Simulation summary

a C vacancy near the interface of SiO2 on 4H-SiC(1-100) (interface 1, 5.6 Å deep in SiC (4H polytype), site with Si coordination number 4) was studied in HSE06 (remark: one site in one model; a metastable level; not converged with the cell's size; an unsure charge correction; this method missed its lab check; includes rebonding), where its vertical level above valence band of 4H-SiC (charge -1 to -2) equals 3.38 eV, its relaxation energy after the vertical transition (charge -1 to -2) equals 1.16 eV and its mass-weighted displacement ΔQ between the charge states (-1/-2) equals 11.6 amu^½ Å.